Simulation summary

crystal	symmetry	method	calculated density [g/cm3]	E_hull (compound itself excluded from the hull) [meV atom⁻¹]
CdGa4Sb4Se	Imm2	rev-vdW-DF2	5.41	20